H atom in an interstitial position near the boundary between nitrided SiO₂ and 4H-SiC polar faces, defect 0.3 Å deep in amorphous SiO₂ from interface no. 2, nitridated SiO₂ on the C face of (0001̄) 4H-SiC, bonding to 1 N at net charge +1 and 1 C at -1
functional: r²SCAN
remark: one site in one model; includes a wider rearrangement of the stack; its rebonding leaves an atom further out short of a bond; the same calculation in HSE06 missed its lab check
effective correlation energy U (charge 0): 0.24 eV

O-vacancy defect near the interface between GeO₂ and Ge(111), within a-GeO₂, 2.3 Å beyond interface 1, first shell of 2 Ge
functional: TASK
remark: one site in one model; the same calculation in HSE06 missed its lab check
effective correlation energy U (charge +1): -0.77 eV

Zn on Si's site near the interface of amorphous SiO2 on amorphous InGaZnO4, 5.7 Å into the amorphous SiO2 from interface 2, at a site bonded to 4 O
functional: HISS
remark: one site in one model; includes a wider rearrangement of the stack; involves a charge at which the stack's own anions bond to each other; the same calculation in HSE06 missed its lab check
effective correlation energy U (charge -1): -0.28 eV

near-interface V_Al, SiO₂ on the polar faces of Al₀.₂₅Ga₀.₇₅N, at 5.8 Å into Al₀.₂₅Ga₀.₇₅N off interface 1, the Al₀.₂₅Ga₀.₇₅N (0001) metal-polar face bordering SiO₂, with bonds to 4 N
functional: TASK
remark: one site in one model; not converged with the cell's size; the same calculation in HSE06 missed its lab check
effective correlation energy U (charge -1): 0.05 eV

P-site vacancy close to the Al₂O₃/InP(001) interface (In-terminated substrate), 7.9 Å into the InP from interface 2, the lower cation-terminated (001) face of InP against Al2O3, at a site bonded to 4 In
functional: TASK
remark: one site in one model; the same calculation in HSE06 missed its lab check
effective correlation energy U (charge +2): -0.42 eV
effective correlation energy U (charge +1): 1.19 eV
effective correlation energy U (charge 0): -0.26 eV

O vacancy near the SiO₂/strained-Si₀.₇₅Ge₀.₂₅(110) interface, strain set by Si, within a-SiO₂, 2.4 Å beyond interface 1, first shell of 2 Si
functional: TASK
remark: one site in one model; not converged with the cell's size; the same calculation in HSE06 missed its lab check
effective correlation energy U (charge +1): -2.73 eV

oxygen interstitial close to the amorphous Al₂O₃/amorphous InGa₃Zn₂O₈ interface, d = 5.8 Å from interface 1 into the a-InGa₃Zn₂O₈, bonded to 1 O (charge +2), bonded to 1 Ga, 2 In and 1 Zn (charge -2)
functional: HISS
remark: one site in one model; the defect moves or rebonds away from this site; its depth differs with its charge; the same calculation in HSE06 missed its lab check
effective correlation energy U (charge 0): 1.31 eV
effective correlation energy U (charge -1): -1.28 eV

O vacancy near the interface of an amorphous Al₂O₃ layer on a WSe₂ monolayer, within a-Al₂O₃, 4.1 Å beyond interface 1, first shell of 4 Al
functional: HISS
remark: one site in one model; includes a wider rearrangement of the stack; not converged with the cell's size; an unsure charge correction; a lower structure may be missing; the same calculation in HSE06 missed its lab check
effective correlation energy U (charge +1): -0.91 eV

near-interfacial O_i defect in a heterostructure of a-Al₂O₃ on bixbyite In₂O₃(001), site 2.7 Å deep on the a-Al₂O₃ side of interface 2, coordination 1 Al + 1 In + 1 O for q = +2, 2 Al + 2 In for q = -2
functional: HISS
remark: one site in one model; includes a wider rearrangement of the stack; the defect moves or rebonds away from this site; not converged with the cell's size; its depth differs with its charge; the same calculation in HSE06 missed its lab check
effective correlation energy U (charge -1): -0.40 eV

interstitial O in amorphous InGaZnO4, at a site where it rests at charge 0 as a peroxide ion, with O bonded to Ga at 1.88 Å, Zn at 2.07 Å, and O bonded to Zn at 2.00 Å, Zn at 2.22 Å
functional: r²SCAN
remark: a learned potential made the glass; not checked against measurements, and a related check on crystals missed; a single hole may be bound too weakly; one site in one model; includes a lasting rearrangement of the glass; a lower form of another sort isn't counted
effective correlation energy U: -0.26 eV

near-interface H interstitial in the o-HfO₂(100)/a-SiO₂ stack, distance to interface 2 = 1.5 Å, in a-SiO₂, CN(O) = 1 at q = +1, CN(Hf) = 1 and CN(Si) = 1 at q = -1
functional: HSE06
remark: one site in one model; the H stays a proton, with its electrons on the stack's own atoms; its depth differs with its charge; this method missed its lab check
effective correlation energy U (charge 0): -3.51 eV

near-interface H interstitial in Al₂O₃/Ge(001), 0.2 Å into the Ge from interface 1, the upper (001) face of Ge against Al2O3, bonded to 1 O at charge +1, bonded to 1 Ge at charge -1
functional: HSE06
remark: one site in one model; not converged with the cell's size; its depth differs with its charge; this method missed its lab check
effective correlation energy U (charge 0): -1.59 eV

interstitial O near the interface of amorphous HfO2 on amorphous InGaZnO4, 5.5 Å into the amorphous HfO2 from interface 2, bonded to 2 Hf + 1 O at charge +2, bonded to 3 Hf at charge -2
functional: HISS
remark: one site in one model; the defect moves or rebonds away from this site; not converged with the cell's size; its depth differs with its charge; the same calculation in HSE06 missed its lab check
effective correlation energy U (charge -1): -0.37 eV

near-interfacial arsenic vacancy in the Al₂O₃/In₀.₅Ga₀.₅As(110) system, 7.1 Å into the In₀.₅Ga₀.₅As from interface 1, the upper (110) face of In₀.₅Ga₀.₅As against Al₂O₃, site bonded to 2 Ga + 2 In
functional: HSE06
remark: one site in one model; this method missed its lab check
effective correlation energy U (charge 0): -0.29 eV

interstitial O near the SiO₂/GaN interfaces on both polar faces, 0.2 Å into the GaN from interface 1, the Ga face, (0001), of GaN against SiO2, bonded to 2 Ga + 1 N at charge +2, bonded to 3 Ga at charge -2
functional: TASK
remark: one site in one model; the same calculation in HSE06 missed its lab check
effective correlation energy U (charge +1): 0.39 eV
effective correlation energy U (charge 0): 1.64 eV
effective correlation energy U (charge -1): 0.15 eV

interstitial C defect in the near-interface region of an Al₂O₃/4H-SiC(0001) stack, 4.4 Å deep in a-Al₂O₃ on C-face 4H-SiC (0001̄), interface 2, bonded to 1 Al and 2 O in charge state +2, to 3 Al and 1 O in charge state -2
functional: HSE06
remark: one site in one model; includes a wider rearrangement of the stack; not converged with the cell's size; this method missed its lab check
effective correlation energy U (charge +1): -1.11 eV
effective correlation energy U (charge 0): 0.90 eV

substitutional N on the O site near the interface of Al₂O₃ on Al₀.₂₅Ga₀.₇₅N(0001), 4.5 Å inside the a-Al₂O₃ layer, measured from interface 2 with the N-face (0001̄) of Al₀.₂₅Ga₀.₇₅N, site bonded to 3 Al atoms
functional: r²SCAN
remark: one site in one model; the same calculation in HSE06 missed its lab check
effective correlation energy U (charge 0): 0.79 eV

silicon monovacancy near the interface of Si₂N₂O with the (001) face of silicon, depth 0.9 Å in Si (interface 1), 2 N + 2 Si coordination
functional: r²SCAN
remark: one site in one model; a nearby site is lower; a lower state of another sort isn't counted; includes a wider rearrangement of the stack; the carrier is trapped on other atoms nearby; its rebonding leaves an atom further out short of a bond; not converged with the cell's size; the same calculation in HSE06 missed its lab check
effective correlation energy U (charge -2): 0.46 eV

a Ga vacancy near the interface of pseudomorphic Al0.25Ga0.75N on GaN(0001), 6.2 Å into the GaN from interface 1, the Ga face, (0001), of GaN against Al0.25Ga0.75N, at a site bonded to 4 N
functional: TASK
remark: one site in one model; the defect moves or rebonds away from this site; the same calculation in HSE06 missed its lab check
effective correlation energy U (charge +3): 0.66 eV

near-interface H interstitial in the o-Hf₀.₅Zr₀.₅O₂(100)/a-Al₂O₃ stack, 3.5 Å inside a-Al₂O₃ from interface 1, coordinated by 1 O (q = +1) or 2 Al (q = -1)
functional: HISS
remark: one site in one model; its depth differs with its charge; the same calculation in HSE06 missed its lab check
effective correlation energy U (charge 0): -3.39 eV

N vacancy near the interface of SiO2 on Si3N4 (model 2), within a-Si₃N₄, 2.2 Å beyond interface 2, first shell of 3 Si
functional: TASK
remark: one site in one model; not converged with the cell's size; the same calculation in HSE06 missed its lab check
effective correlation energy U (charge +2): -2.19 eV
effective correlation energy U (charge +1): 2.84 eV

an O vacancy near the interface of HfO2 on GaAs(110), 2.0 Å into the amorphous HfO2 from interface 1, the upper (110) face of GaAs against HfO2, at a site bonded to 3 Hf
functional: HISS
remark: one site in one model; the same calculation in HSE06 missed its lab check
effective correlation energy U (charge 0): 1.05 eV
effective correlation energy U (charge -1): -0.64 eV

oxygen interstitial close to the amorphous HfO₂/amorphous In₃GaZn₂O₈ interface, site 0.3 Å deep on the a-In₃GaZn₂O₈ side of interface 2, coordination 1 Hf + 1 In + 1 O for q = 0, 2 Hf + 1 In for q = -2
functional: TASK
remark: one site in one model; not converged with the cell's size; its depth differs with its charge; the same calculation in HSE06 missed its lab check
effective correlation energy U (charge -1): -1.34 eV

undercoordinated In with one dangling bond, two bonds to As and one to O near the interface of Al₂O₃-capped, In-terminated InAs(001), depth 0.5 Å in InAs from interface 2, between its lower cation-terminated (001) face and Al₂O₃
functional: HISS
remark: one site in one model; a nearby site is lower; a lower state of another sort isn't counted; a charge may be bound only by the small cell; the same calculation in HSE06 failed its lab check on Si and SiC
effective correlation energy U (charge 0): 0.34 eV

V_O defect in the interface region of a-La₂O₃ on a-HfO₂, distance to interface 1 = 0.5 Å, in a-HfO₂, nearest neighbors 2 × Hf, 2 × La
functional: HISS
remark: one site in one model; the same calculation in HSE06 missed its lab check
effective correlation energy U (charge 0): 0.73 eV
effective correlation energy U (charge -1): 0.11 eV

Zn on Si's site near the interface of pseudomorphic Si0.75Ge0.25 on Si(001), depth 2.0 Å in Si (interface 1), site coordinated by 4 Si
functional: TASK
remark: one site in one model; the same calculation in HSE06 missed its lab check
effective correlation energy U (charge -1): 0.32 eV

amorphous indium gallium oxide (In:Ga = 1:5 in atomic ratio) with interstitial oxygen, at a site where it sits at charge 0 as a peroxide ion, one O bonded to Ga at 1.87 and 2.12 Å, the other O to Ga at 1.89 Å
functional: DD-PBE0
remark: a learned potential made the glass; not checked against measurements, and a related check on crystals missed; a single hole may be bound too weakly; one site in one model; includes a lasting rearrangement of the glass
effective correlation energy U: -0.53 eV

oxygen interstitial close to the amorphous HfO₂/amorphous InGaZn₄O₇ interface, distance to interface 2 = 1.0 Å, in a-InGaZn₄O₇, CN(O) = 2 at q = +2, CN(Hf) = 2 and CN(Zn) = 1 at q = -2
functional: r²SCAN
remark: one site in one model; the defect moves or rebonds away from this site; not converged with the cell's size; its depth differs with its charge; the same calculation in HSE06 missed its lab check
effective correlation energy U (charge 0): 1.48 eV

near-interfacial V_O center in the SiO₂ (amorphous)/β-Ga₂O₃(2̄01) stack, within a-SiO₂, 5.7 Å beyond interface 1, first shell of 2 Si
functional: TASK
remark: one site in one model; not converged with the cell's size; the same calculation in HSE06 missed its lab check
effective correlation energy U (charge +1): -1.89 eV

oxygen interstitial (O_i) in amorphous In₂O₃, site whose q = 0 relaxed structure is a peroxide, In–O distances 2.21 and 2.42 Å to one O and 2.25, 2.32 and 2.56 Å to its partner
functional: r²SCAN
remark: a learned potential made the glass; not checked against measurements, and a related check on crystals missed; a single hole may be bound too weakly; one site in one model
effective correlation energy U: 0.01 eV

near-interface V_Ga at Al₂SiO₅/GaN(0001), depth 3.5 Å in GaN, interface 1 = Ga-polar (0001) GaN meeting Al₂SiO₅, 4 N nearest neighbours
functional: HSE06
remark: one site in one model; includes a wider rearrangement of the stack; this method missed its lab check
effective correlation energy U (charge 0): -0.78 eV

near-interfacial V_O center in the Al₂O₃ (amorphous)/β-Ga₂O₃(2̄01) stack, site 6.0 Å inside β-Ga₂O₃, measured from interface 1, coordinated by 4 Ga
functional: HSE06
remark: one site in one model; this method missed its lab check
effective correlation energy U (charge +1): -0.75 eV